Computed values

At the DD-PBE0 level, Sr6Se2TeS3 (Cm) shows a theoretical band gap of 3.11 eV.
At the PET-OMAD-S (machine-learned potential) level, a (101)-oriented ZrCd surface (P4/nmm) (8.7 Å film) shows a surface energy of 1.42 J/m².
At the hybrid DFT (HSE06) level, Mg3La2Zn3 (R3m) shows a density of states within about 0.4 eV of the Fermi level of 0.352 states/eV per atom.
At the DFT (r2SCAN) level, SnPbGe3Si (Cm) shows a density of states within about 0.4 eV of the Fermi level of 0.067 states/eV per atom and an energy of mixing from SnGe4Si and SnPb4Si in the Cm structure of 58.36 meV/atom.
At the rVV10 level, a two-dimensional crystal of Fe2Te (P-3m1) (1 layer) shows a mean distance to the nearest neighbour of 2.452 Å, a height between the outermost atoms of 4.668 Å and a lattice constant a of 4.022 Å.
According to MS0, a (10-10)-oriented CaIrSn surface (P-62m) (6.2 Å film) has a work function of 3.11 eV.
According to AM05, Ti4Fe3RuAl8 (P-43m) has a volume of 13.4 Å³ per atom.
According to DFT (r2SCAN), As(Ge) (site 1 of 7) in Ge7Si6C3 (R3m) (14.3% As) has a density of states within about 0.4 eV of the Fermi level of 0.155 states/eV per atom.